| crystal | space group | theory | result |
|---|---|---|---|
| Cl6 Cs1 K2 Sc1 | R3 | r2SCAN+rVV10 | electrons per atom (filled shells, Cs 5p) 6.0; band centre from the valence band top (filled shells, Cs 5p) -5.93 eV; electrons per atom (filled shells, K 3p) 6.0; band centre from the valence band top (filled shells, K 3p) -11.10 eV; electrons per atom (filled shells, Sc 3d) 1.5; electrons per atom (filled shells, Cl 3p) 5.6 |
| ordered LaPt2As1.5P0.5 | P-4m2 | r²SCAN | electrons per atom (filled shells, As 4s) 1.6; band centre from the Fermi level (filled shells, As 4s) -11.97 eV; electrons per atom (filled shells, As 4p) 3.5; band centre from the Fermi level (filled shells, As 4p) -4.58 eV; electrons per atom (filled shells, P 3p) 3.5; band centre from the Fermi level (filled shells, P 3p) -4.59 eV |